conversion of adsorbed HCOOH to adsorbed CHOH plus adsorbed oxygen on Ru(0001) covered beforehand by 1.3 COD per nm², 1.59 nm² cell, cod: 1,5-cyclooctadiene / optB88-vdW//rev-vdW-DF2 (remark: the same calculation in rev-vdW-DF2 missed its lab check on clean surfaces' barriers; any barrier to entering the layer is left out) / transition-state energy referenced to the vapor-phase reactant -0.06 eV
SiHF$_3$(ads) → SiHF$_2$(ads) + F(ads) on the Ir(100) surface / RPBE//rev-vdW-DF2 (remark: the path may rise further; it probably has a faster way to split; only an estimate, as no saddle converged; a reactant or product has no intact minimum; further bonds break past the saddle) / transition-state energy referenced to the vapor-phase reactant 0.74 eV